Simulation summary

crystal, space group, method, E_form [eV atom⁻¹]
ErFeC, P42/mmc, r2SCAN, -0.3